Crystal & Space group & Case & Theory & Remark & Result \\
\hline
Ir substituting for one Si atom at a depth of 4.1 Å in Si-terminated NbSi2(10-12) & - & - & rev-vdW-DF2 & this method missed its lab check on pure metals & formation energy of substitutional Ir on the Si site (referenced to the elemental solids) 1.45 eV \\
GaP & - & Cd–Mg defect pair (Cd_Ga–Mg_Ga), most stable configuration of each charge state & DD-r2SCAN & not checked against measurements & algebraically smallest eigenvalue of Pij, the elastic dipole tensor, in the 0 charge state (positive if the crystal expands) -0.6 eV; middle principal value of the elastic dipole tensor Pij at q = 0 (positive = expands the crystal) 12.7 eV; largest principal value of the elastic dipole tensor in charge state 0 (positive for lattice expansion) 14.8 eV \\
Al7BN8 & Cm & Mo interstitial defect (Mo_i), ordered alloy & DFT-HSE06 & a lower state may be missing; this method missed its lab check on levels & ZPL of the conduction-band-to-defect transition (initial charge state +1) 2.76 eV; reorganization energy for electron capture by the q = +1 defect 0.78 eV; average phonon energy ⟨ħω⟩ for electron trapping at a defect of charge +1 106 meV; lower-bound Huang-Rhys factor for capture of an electron by the defect with charge +1 7.3; classical barrier for nonradiative electron capture in the +1 charge state 1.27 eV; luminescence peak if a centre of charge +1 captures an electron radiatively 1.99 eV \\
Si-terminated TaSi2(10-12) with one Ta atom 1.2 Å below the surface replaced by Pd & - & - & BEEF-vdW on rescaled rev-vdW-DF2 geometries & the same calculation in rev-vdW-DF2 missed its lab check on pure metals & formation energy of substitutional Pd on the Ta site (referenced to the elemental solids) 0.53 eV; segregation energy ΔE_seg referenced to a like site 4.2 Å beneath the surface (negative values favour this site) -1.43 eV \\
bare Mo(110) surface & - & surface Mo atom (bonded to 10 Mo, and to Zn of the adsorbate; level with the adsorbate-free surface's top heavy atom; one of 3 alike) beside reacted ZnMe2 (split into CH3Zn (on Mo) and CH3 (on Mo)), adsorbed at an areal density of 0.89/nm² & r2SCAN on r2SCAN+rVV10 geometries & other products may be lower & ground-state QTAIM charge of Mo -0.05 e; Bader charge of Mo with the core hole (hole charge included) -0.50 e; spread of the Mo 3d5/2 initial-state shifts across like atoms (highest minus lowest) 0.10 eV \\
HfZrO4 & Pc & La on Zr's site next to a vacancy of O, on the O site with 1 Hf + 2 Zr neighbours at a mean 2.11 Å, net spin 1 μB at charge -2 and 0 μB at charge -3 & HISS & one charge is never the lowest (negative U); such values missed their lab check & vertical excitation energy from the defect level to the CBM, initial charge state -3 1.40 eV \\
F/Si0.5Ge0.5(100)-(2×1) at a coverage of one F on each dimer atom & - & etch step (*Si)SiF3 + *Ge-F → *Si-*Ge + SiF4(g), where the two that stay were already bonded before the step (SiF4 leaving, with a neighbour's F; once the site has reacted with 2 F2), Si center with initial d(Si–F) = 1.56, 1.58, 1.60 Å and d(Si–Si) = 2.33 Å, breaking the 2.33 Å bond, cell area 1.22 nm² & r2SCAN+rVV10 & one random arrangement of the alloy; so low a frequency is only rough & ν_imag(TS) (lower bound) 95 cm-1 \\
amorphous gallium zinc oxide with an atomic Ga:Zn ratio of 5:1 & - & O atom (bonded to 2 Ga and 1 Zn; 3.76 Å from the defect) at an O vacancy holding one H (charge +1; as H on metal; the missing O was bonded to 3 Ga; nearest metals Ga at 1.8 Å, Ga at 2.1 Å, Ga at 2.9 Å, Ga at 3.1 Å and Ga at 3.7 Å) & HSE06 on r2SCAN geometries & such values missed their lab check; a learned potential made the glass; includes a lasting rearrangement of the glass & C_Q (e²qQ/h) of ¹⁷O 6.27 MHz \\
IrF6 adsorbed on Ir(211) precovered with 3.7 B per nm² & - & 1.09 nm² cell & rev-vdW-DF2 & - & net atoms-in-molecules (AIM) charge of the adsorbate -1.83 e; work function shift upon adsorption 1.38 eV; highest-frequency harmonic mode of the adsorbate 639 cm-1 \\
threefold-coordinated Si atom with one dangling bond and three Si neighbours, near the interface between HfO2 and Si(001) & - & 0.7 Å into the Si from interface 2, the lower (001) face of Si against HfO2, total charge 0, reaction: Si• + H2S → Si-SH + H & LC-ωPBE + transition-state theory with a kT/h prefactor & one path at one site in one model; a route with other bond changes is lower; the released atom ends up bonded, not free; not checked against measurements & base-10 logarithm of the reverse rate constant (s⁻¹) including zero-point energy at 125 °C 3.3; base-10 logarithm of the reverse rate constant (s⁻¹) including zero-point energy at 400 °C 7.5 \\
hydroxylated (101) face of α-cristobalite SiO2 with 4.9 OH nm⁻² present as single silanols & - & band of the Si-O stretch of OH bonded to Si (mixed with the bend of OH bonded to Si; motion of the slab's own bonds; the lower in wavenumber of 2 such; one mode per cell) at the reacting site after the step O-H* + Hf(MeCp)2Me(OMe) → O-Hf(MeCp)2Me* + MeOH, A_cell = 1.6 nm² & r2SCAN+rVV10 & not checked against measurements; the product may have lower forms & IR intensity per cell from the dynamic dipole normal to the surface 65 km/mol \\
the reaction cyclo[C(CH2CH3)CH2CH2CH2CH]* → cyclo[C(CH2CH3)CH2CH2CHCH]* + H* on Rh(100) & - & - & RPBE//rev-vdW-DF2 & - & transition-state level on the energy profile, with the gas-phase reactant as zero 0.53 eV \\
HF-mediated Ti–O bond scission in the TiO2 model cluster TiF3-OTi(OH)3 in water & - & 1 M etchant, 3 more waters treated explicitly, bond from the metal to the incoming group forms first & ωB97M-V/C-PCM//B3LYP-D4 & this method missed its lab check; the metal has fewer neighbors than in many solids, so may react far more easily than its film; the metal may hold too few waters; ωB97M-V's barriers on metals are below measured ones; forms with a further bridge, which can be much lower, were left out & Gibbs energy of activation at 25 °C taken as the largest increase from the reactants or any preceding minimum 51.2 kJ mol⁻¹; log10 of the pseudo-first-order Eyring rate constant per bond in s⁻¹ at 25 °C and 1 mol/L etchant 3.8 \\
gas-phase abstraction Ir(acac)(CO)2 + O → Ir(CH3C(O)CHC(CH2)O)(CO)2 + OH & - & acac: acetylacetonate & transition-state theory with Eckart tunneling on ωB97M-V//ωB97X-D3(BJ) & not checked against measurements & common logarithm of the limiting high-pressure reaction probability per collision at 100 °C -5.5; common logarithm of the limiting high-pressure reaction probability per collision at 200 °C -5.1; common logarithm of the limiting high-pressure reaction probability per collision at 300 °C -4.8; common logarithm of the limiting high-pressure reaction probability per collision at 400 °C -4.5 \\
O3≡Si• dangling bond near the SiO2/Si0.75Ge0.25(110) interface, with the Si0.75Ge0.25 pseudomorphically strained to Si & - & 4.3 Å into the amorphous SiO2 from interface 2, total charge 0, reaction: Si-Cl + H2O → Si-OH + HCl & DFT-HSE06 & one path at one site in one model; an end point may not be fully relaxed; the path dips below its start; not checked against measurements & forward energy barrier 1.02 eV; reaction energy (negative = exothermic) 0.53 eV \\
InP & - & Mg–H defect pair (Mg_In–H_i), charge 0, C3v symmetry, local vibrational mode: the 2nd highest of 8, shared by the defect's H and Mg, 2-fold degenerate & DFT-r2SCAN & the cell may be too small & kinetic energy distribution (KED) fraction for the Mg atom in the defect 0.35; kinetic energy distribution (KED) fraction for the H atom in the defect 0.26; fraction of the mode's kinetic energy on a P atom 2.46 Å from the defect's Mg atom (largest fraction among 3 such atoms) 0.09; fraction of the mode's kinetic energy on a P atom 2.46 Å from the defect's Mg atom (2nd largest fraction among 3 such atoms) 0.09; mode KE fraction on one P at 2.46 Å from defect Mg (3rd highest of 3 values) 0.08; fraction of the mode's kinetic energy on a P atom 1.41 Å from the defect's H atom 0.08 \\
SiH3SiH2SiH2 adsorbed on (100)-oriented, Co/Si-terminated CoSi after prior adsorption of 4.3 PF3 per nm² & - & lateral cell area: 1.17 nm² & rev-vdW-DF2 & an adsorbed state may be short-lived & minimum bond length from adsorbed-species silicon to surface cobalt 2.28 Å; shortest bond from adsorbate Si to surface Si 2.86 Å; longest intra-adsorbate Si-H bond length 1.53 Å; maximum Si-Si bond length within the adsorbate 2.36 Å \\
the reactant complex of the gas-phase protolysis WH(CH3O)Cp2 + CH3OH → W(CH3O)2Cp2 + H2 & - & singlet & ωB97X-D3(BJ) & - & W-H internuclear distance for the bond broken in going from reactants to products 1.69 Å; MBO of the W–H bond that breaks in the reaction 0.88; H-O internuclear distance for the bond broken in going from reactants to products 0.99 Å; MBO of the H–O bond that breaks in the reaction 0.92; W-O internuclear distance for the bond formed in going from reactants to products 3.89 Å; Mayer bond order of the new W–O bond made by the reaction 0.04 \\
the aqueous cleavage of the Si-N bond of Si(OH)F2-NHSiH3 (a cluster model of silicon nitride) by HF with H3PO4 & - & 3 further explicit waters, etchant at 1 mol/L, its parts already together, associative path & PBE0-D3(BJ)/SMD//B3LYP-D4 & this method missed its lab check & free energy of the pre-reaction complex with respect to the isolated reactants at 25 °C 20.4 kJ mol⁻¹; Gibbs free energy change at 25 °C from the separated reactants to transition state 1 (Si-F bond-forming step) 37.7 kJ mol⁻¹; Gibbs energy change from the separated reactants to the first intermediate (adduct) at 25 °C 1.3 kJ mol⁻¹; ΔG of TS2 vs. separated reactants (H transfer, 25 °C) 7.5 kJ mol⁻¹; free energy of intermediate 2 (an adduct) with respect to the isolated reactants at 25 °C -20.2 kJ mol⁻¹; Gibbs free energy of the product complex relative to the separated reactants at 25 °C -46.0 kJ mol⁻¹ \\
wurtzite GaN & P63mc & Cd on Ga's site next to a vacancy of N, charge +1, spin 1/2, about Cs symmetry, nucleus: Cd with 3 N at 2.17 to 2.18 Å, part of the defect and with the most spin & DFT-HSE06 & this charge is never the stable one & Voronoi spin population of the atom 0.174 electrons; s-projected spin magnetization within the atom's PAW sphere 0.018 electrons; net p-electron spin within the atom's projector augmented-wave sphere 0.052 electrons; d-orbital spin population in the atom's PAW sphere 0.006 electrons; f component of the site's PAW-sphere spin magnetisation 0.001 electrons \\
wurtzite AlN & P63mc & Hf on Al's site next to Zr on Al's site, charge -1, spin 1/2, about Cs symmetry, nucleus: Al with 4 N at 1.80 to 1.92 Å, 3.22 Å from the atom with the most spin, mean of 2 alike & DD-PBE0 on HSE06 geometries & - & aluminum-27 nuclear quadrupole coupling eQV_zz/h -4.96 MHz; Voronoi spin population of the atom 0.006 electrons \\
thermal ALD of TiSi2 on Si-terminated C49-TiSi2(021) (axes a < c < b) from TiCpCl3, then SiH3N(CH3)2 & - & doses: 10 Pa for 2 s then 100 Pa for 10 s, with 5 s purges & a mean-field microkinetic model on rev-vdW-DF2 (worse than guessing on published processes) & this model missed its lab check; the model has no sink for the precursor's carbon, so any that stays limits growth; no growth of TiSi2, with solid C favoured; that may be false, as this functional puts deposition too far uphill & net Si gain per ALD cycle at a substrate temperature of 100 °C 0.00 atoms/nm²; net Ti gain per ALD cycle at a substrate temperature of 100 °C 0.00 atoms/nm²; net Si gain per ALD cycle at a substrate temperature of 400 °C 0.00 atoms/nm²; net Ti gain per ALD cycle at a substrate temperature of 400 °C 0.00 atoms/nm² \\
amorphous In-Ga oxide (In:Ga = 1:5) & - & Ga atom (bonded to 4 O at 1.82 to 1.86 Å), defect-free, quenched sample 6 & r2SCAN with semicore states & such values missed their lab check; a learned potential made the glass & ⁷¹Ga quadrupole coupling constant (C_Q) 12.5 MHz \\
the reaction Al(C2H5)2Cl* → Al(C2H5)2* + Cl* on Al-terminated NiAl(100) & - & - & r2SCAN+rVV10//rev-vdW-DF2 & the same calculation in rev-vdW-DF2 missed its lab check & ETS − EIS, with the adsorbed reactant as initial state 0.17 eV; transition-state level on the energy profile, with the gas-phase reactant as zero -2.10 eV \\
Ge(111), with one H on each top Ge atom & - & etch step (*Ge)3GeI + I2(g) → (*Ge)2GeI2 + *GeI (I2 breaking the Ge-Ge back bond), 1.25 nm² cell & rev-vdW-DF2//r2SCAN+rVV10 & r2SCAN+rVV10 missed its lab check on barriers; a ligand bridges two atoms, which the equation doesn't show; a lower path may exist; other bonds change too & Ea,rev 0.26 eV \\
non-crystalline In–Ga–Zn oxide with [In]:[Ga]:[Zn] = 3:1:1 & - & In atom (neighbours O at 2.08, 2.12, 2.14, 2.15 and 2.22 Å; nearest metal Zn at 3.27 Å; 2.44 Å from the defect) at an O vacancy (charge +2; the missing O was bonded to 3 In; nearest metals In at 2.4 Å, In at 2.5 Å, In at 3.0 Å, Zn at 3.1 Å and In at 3.2 Å) & LAK on r2SCAN geometries & such values missed their lab check, which had only other elements; a learned potential made the glass & ¹¹⁵In quadrupolar coupling constant C_Q 264 MHz; asymmetry parameter η of the electric field gradient tensor 0.62 \\
hexagonal La2O3 & P-3m1 & Co on La's site, charge -1, spin 3/2, about C3v symmetry, nucleus: La with 8 O at 2.35 to 3.24 Å, 5.32 Å from the atom with the most spin & PBEsol on HSE06 geometries & hardly checked against measurements for such a metal; the isotropic part lacks core polarization & ¹³⁹La isotropic hyperfine coupling constant 2.10 MHz; axial component T of the ¹³⁹La A-tensor (A∥ = a_iso + 2T) 0.52 MHz \\
transition state for N diffusion into Sc-terminated ScSi(010) & - & axes c < a < b, 1.7 N atoms/nm², between its most stable site on the surface and that up to 2.15 Å deep & rev-vdW-DF2 & - & N local-mode frequency, lower of two normal to the migration path, host frozen 468 cm-1; frequency ν of the stiffer of the two N vibrations perpendicular to the diffusion path, host held fixed 697 cm-1 \\
thermal ALD process for Mo5Si3 with MoOCl4 as the first precursor and SiH4 as the second reactant on Si-terminated Mo5Si3(110) & - & doses: 10 Pa for 2 s then 100 Pa for 10 s, with 5 s purges & a mean-field microkinetic model on optB88-vdW//rev-vdW-DF2 (worse than guessing on published processes) & this model missed its lab check; saturation is unsure, as dense layers rebuild the surface; no growth of Mo5Si3, with solid SiO2 favoured; that may be false, as this functional puts deposition too far uphill & net Mo gain per ALD cycle at a substrate temperature of 400 °C 0.00 atoms/nm²; net Si gain per ALD cycle at a substrate temperature of 400 °C 0.00 atoms/nm² \\
non-crystalline SiOCN with 11 atom % H (represented by Si40O40N18C10H14) & - & reaction Si-N + CH3OH → Si-OCH3 + H-N of one molecule with one Si-N bond, one reaction site chosen for its low-lying saddle point, scissile bond 1.74 Å, target Si with a first shell of 1 O and 3 N, leaving N shared by 3 Si at 110° and 115° to the scissile bond & PBE0-D3(BJ) on r2SCAN+rVV10 geometries & barely checked against measurements; the glass is a bond-switching model; probably about 0.2 eV too low, to judge by coupled cluster on molecules; the attacked bond doesn't fully break & barrier height ΔE‡ relative to the infinitely separated molecule and glass 0.12 eV; barrier to reaction from the molecule's energetically most favourable state beside the bond 0.90 eV \\
interstitial Ga near the interface of amorphous Al2O3 on amorphous InGaZn4O7 & - & 1.0 Å into the amorphous InGaZn4O7 from interface 1, bonded to 5 O at charge +3, bonded to 3 O + 1 Zn at charge +1 & DFT-HSE06 & one site in one model; the defect moves or rebonds away from this site; this method missed its lab check & isotropic 69Ga hyperfine parameter at the most spin-polarized atom in charge state +2 3583.6 MHz \\
amorphous gallium zinc oxide with an atomic Ga:Zn ratio of 1:5 & - & Zn atom (bonded to 4 O; 2.85 Å from the defect) at an O vacancy holding one H (charge +1; as H on metal; the missing O was bonded to 1 Ga and 3 Zn; nearest metals Zn at 1.9 Å, Ga at 2.0 Å, Zn at 2.0 Å, Zn at 2.4 Å and Zn at 3.1 Å) & DFT-r2SCAN & not checked against measurements; a learned potential made the glass; without the cell's charged background, about 0.2 eV higher per unit of positive charge; with the core hole its sign may differ & initial-state zinc 1s core-electron binding energy minus its mean value in the film without defects 0.07 eV; initial-state Zn 1s core-level binding energy shift relative to the same atom in the defect-free structure 0.19 eV \\